DFT results

DFT (r2SCAN) run on melt-quenched amorphous InGaZnO4 (quench rate 3 K/ps), In atom (bonded to 5 O; 1.97 Å from the defect) at an O vacancy (charge +2; the missing O was bonded to 2 In, 1 Ga and 1 Zn; nearest metals In at 2.0 Å, Zn at 2.1 Å, Ga at 2.3 Å, In at 2.8 Å and In at 2.8 Å) (remark: such values missed their lab check, which had only other elements; a learned potential made the glass; includes a lasting rearrangement of the glass; the sign means little, as η is near 1) finished: ¹¹⁵In C_Q = -159 MHz, η_Q = 0.98